DFT results

ωB97X-D3(BJ) run on gaseous Co(CO)⁻, triplet, anion of: carbonylcobalt finished: Hirshfeld charge q(Co) = -0.62 e, Hirshfeld fragment charge of CO = -0.38 e, Hirshfeld spin on Co = 2.33, spin population (Hirshfeld) of coordinated CO = -0.33
ωB97X-D3(BJ) run on gaseous Co(CO)(NO)(CNMe)⁺, doublet, cation of: carbonyl(methyl isocyanide)(nitrosyl)cobalt finished: Hirshfeld charge q(Co) = 0.32 e, Hirshfeld fragment charge of CO = 0.18 e, Hirshfeld charge on the nitrosyl ligand = 0.17 e, Hirshfeld charge on the methyl isocyanide ligand = 0.33 e, Hirshfeld spin on Co = 1.80, spin population (Hirshfeld) of coordinated CO = 0.01
ωB97X-D3(BJ) run on gaseous CoHF⁺, triplet, cation of: fluorohydridocobalt finished: Hirshfeld charge q(Co) = 0.98 e, Hirshfeld charge q(H) = 0.15 e, Hirshfeld charge q(F) = -0.12 e, Hirshfeld spin on Co = 2.12, Hirshfeld spin on H = -0.25, Hirshfeld spin on F = 0.13
ωB97X-D3(BJ) run on gaseous CoBr(CO)3⁺, doublet, cation of: bromotricarbonylcobalt (remark: a ground state's spin is unsure) finished: Hirshfeld charge q(Co) = 0.29 e, Hirshfeld charge q(Br) = -0.02 e, min. signed Hirshfeld charge on one CO ligand = 0.24 e, highest q_Hirshfeld among the carbonyl ligands = 0.26 e, Hirshfeld spin on Co = 1.09, Hirshfeld spin on Br = -0.06
ωB97X-D3(BJ) run on gaseous Co(tBu-dad)⁻, quintet, anion of: (1,4-di-tert-butyl-1,4-diazabutadiene)cobalt (remark: a ground state's spin is unsure) finished: Hirshfeld charge q(Co) = -0.04 e, Hirshfeld charge on the 1,4-di-tert-butyl-1,4-diazabutadiene ligand = -0.96 e, Hirshfeld spin on Co = 3.45, Hirshfeld spin population on the 1,4-di-tert-butyl-1,4-diazabutadiene ligand = 0.55
ωB97X-D3(BJ) run on gaseous Co(NMe2)⁻, quartet, anion of: (dimethylamido)cobalt finished: Hirshfeld charge q(Co) = -0.49 e, sum of Hirshfeld atomic charges in the dimethylamido ligand = -0.51 e, Hirshfeld spin on Co = 2.88, integrated spin density on the dimethylamido moiety (Hirshfeld partitioning) = 0.12
ωB97X-D3(BJ) run on gaseous Co(NH2)⁻, quartet, anion of: amidocobalt finished: Hirshfeld charge q(Co) = -0.58 e, amido ligand charge (Hirshfeld) = -0.42 e, Hirshfeld spin on Co = 2.88, Hirshfeld spin population of the amido group = 0.12
ωB97X-D3(BJ) run on gaseous Co(SiH3)(CO)3⁻, doublet, anion of: tricarbonyl(silyl)cobalt finished: Hirshfeld charge q(Co) = -0.17 e, summed Hirshfeld charge of the atoms in the silyl ligand = -0.27 e, Hirshfeld fragment charge of each CO ligand = -0.18 e, Hirshfeld spin on Co = 0.75, sum of Hirshfeld atomic spin populations over the silyl ligand = 0.02, Hirshfeld spin population per carbonyl ligand = 0.08
ωB97X-D3(BJ) run on gaseous CoCl2(OMe2), name: dichloro(dimethyl ether)cobalt finished: Hirshfeld charge q(Co) = 0.40 e, Hirshfeld net atomic charge on each chlorine = -0.30 e, Hirshfeld charge on the dimethyl ether ligand = 0.20 e, Hirshfeld spin on Co = 2.72, Hirshfeld spin population on each Cl atom = 0.12, Hirshfeld spin population on the dimethyl ether ligand = 0.06
ωB97X-D3(BJ) run on gaseous CoH(chd)⁻, quartet, anion of: (1,3-cyclohexadiene)hydridocobalt (remark: a ground state's spin is unsure) finished: Hirshfeld charge q(Co) = 0.01 e, Hirshfeld charge q of the H atom bonded only to the central Co = -0.26 e, Hirshfeld charge on the 1,3-cyclohexadiene ligand = -0.75 e, Hirshfeld spin on Co = 2.51, net Hirshfeld spin population at the lone H ligand of the central Co = 0.02, Hirshfeld spin population on the 1,3-cyclohexadiene ligand = 0.47
ωB97X-D3(BJ) run on gaseous CoHCl⁻, triplet, anion of: chlorohydridocobalt finished: Hirshfeld charge q(Co) = -0.27 e, Hirshfeld charge q(H) = -0.25 e, Hirshfeld charge q(Cl) = -0.49 e, Hirshfeld spin on Co = 1.97, Hirshfeld spin on H = 0.00, Hirshfeld spin on Cl = 0.03
ωB97X-D3(BJ) run on gaseous CoCp(CO)⁺, quartet, cation of: carbonyl(cyclopentadienyl)cobalt (remark: a ground state's spin is unsure) finished: Hirshfeld charge q(Co) = 0.45 e, q_Hirshfeld(Cp) = 0.29 e, Hirshfeld fragment charge of CO = 0.26 e, Hirshfeld spin on Co = 2.50, cyclopentadienyl ligand spin population from Hirshfeld analysis = 0.45, spin population (Hirshfeld) of coordinated CO = 0.05
ωB97X-D3(BJ) run on gaseous Co(CO)(NO)(SMe2)⁻, doublet, anion of: carbonyl(dimethyl sulfide)(nitrosyl)cobalt finished: Hirshfeld charge q(Co) = -0.20 e, Hirshfeld fragment charge of CO = -0.41 e, Hirshfeld charge on the nitrosyl ligand = -0.47 e, Hirshfeld charge on the dimethyl sulfide ligand = 0.07 e, Hirshfeld spin on Co = -0.95, spin population (Hirshfeld) of coordinated CO = 0.43
ωB97X-D3(BJ) run on gaseous CoCp(N2), name: (cyclopentadienyl)(dinitrogen)cobalt finished: Hirshfeld charge q(Co) = 0.15 e, q_Hirshfeld(Cp) = -0.18 e, Hirshfeld charge on the dinitrogen ligand = 0.02 e, Hirshfeld spin on Co = 1.87, cyclopentadienyl ligand spin population from Hirshfeld analysis = 0.13, Hirshfeld spin population on the dinitrogen ligand = 0.00
ωB97X-D3(BJ) run on gaseous Co(O2CH)2, name: bis(formato)cobalt finished: Hirshfeld charge q(Co) = 0.55 e, Hirshfeld charge on each formato ligand = -0.28 e, Hirshfeld spin on Co = 2.72, Hirshfeld spin population on each formato ligand = 0.14
ωB97X-D3(BJ) run on gaseous CoI2, name: cobalt diiodide finished: Hirshfeld charge q(Co) = 0.31 e, Hirshfeld net atomic charge on each iodine = -0.15 e, Hirshfeld spin on Co = 2.65, Hirshfeld spin population on each I atom = 0.18
ωB97X-D3(BJ) run on gaseous CoCl2(py), name: dichloro(pyridine)cobalt finished: Hirshfeld charge q(Co) = 0.36 e, Hirshfeld net atomic charge on each chlorine = -0.31 e, Hirshfeld charge on the pyridine ligand = 0.27 e, Hirshfeld spin on Co = 2.70, Hirshfeld spin population on each Cl atom = 0.12, Hirshfeld spin population on the pyridine ligand = 0.07
ωB97X-D3(BJ) run on gaseous Co(EtCp)H⁻, triplet, anion of: (ethylcyclopentadienyl)hydridocobalt finished: Hirshfeld charge q(Co) = -0.15 e, q_Hirshfeld(EtCp) = -0.59 e, Hirshfeld charge q of the H atom bonded only to the central Co = -0.26 e, Hirshfeld spin on Co = 1.92, Hirshfeld spin population on the ethylcyclopentadienyl ligand = 0.06, net Hirshfeld spin population at the lone H ligand of the central Co = 0.01
ωB97X-D3(BJ) run on gaseous CoCl2(NH2)⁺, sextet, cation of: amidodichlorocobalt finished: Hirshfeld charge q(Co) = 0.58 e, Hirshfeld net atomic charge on each chlorine = 0.03 e, amido ligand charge (Hirshfeld) = 0.37 e, Hirshfeld spin on Co = 3.01, Hirshfeld spin population on each Cl atom = 0.49, Hirshfeld spin population of the amido group = 1.02
ωB97X-D3(BJ) run on gaseous CoH2⁻, triplet, anion of: cobalt dihydride finished: Hirshfeld charge q(Co) = -0.44 e, Hirshfeld net atomic charge on each hydrogen = -0.28 e, Hirshfeld spin on Co = 2.00, Hirshfeld spin population on each H atom = 0.00
ωB97X-D3(BJ) run on gaseous CoMe2, name: dimethylcobalt finished: Hirshfeld charge q(Co) = 0.48 e, Hirshfeld group charge of each methyl ligand = -0.24 e, Hirshfeld spin on Co = 2.82, unpaired spin population on each methyl ligand from Hirshfeld analysis = 0.09
ωB97X-D3(BJ) run on gaseous Co(PF3)2⁻, singlet, anion of: bis(trifluorophosphine)cobalt (remark: a ground state's spin is unsure) finished: Hirshfeld charge q(Co) = -0.23 e, Hirshfeld charge on each trifluorophosphine ligand = -0.39 e
ωB97X-D3(BJ) run on gaseous CoF2(OH)⁺, sextet, cation of: difluoro(hydroxo)cobalt (remark: a ground state's spin is unsure) finished: Hirshfeld charge q(Co) = 0.93 e, Hirshfeld net atomic charge on each fluorine = -0.14 e, Hirshfeld partial charge of the OH fragment = 0.34 e, Hirshfeld spin on Co = 3.21, Hirshfeld spin population on each F atom = 0.37, Hirshfeld spin on the coordinated OH group = 1.04